Simulation summary

formula & space group & case & functional & result \\
\hline
SbAs5 & Cm & - & PBEsol & calculated density 6.122 g cm⁻³; mean NN distance 2.563 Å; lattice parameter a 13.05 Å; unit-cell edge length b 3.887 Å; unit cell dimension c 5.682 Å; conventional-cell β 110.9 ° \\
MoWB2O8 & P-4 & 1 + 1 superlattice & LDA & net magnetization 0.1 Bohr magnetons per atom \\
TiWSi$_{2}$O$_{8}$ & Imm2 & periodic 1/1 multilayer & r2SCAN & spin polarization near E$_{F}$ 31.65 % \\
Ca$_{2}$LuGeN & P4/mmm & - & PBEsol & formation energy -1.0 eV/atom \\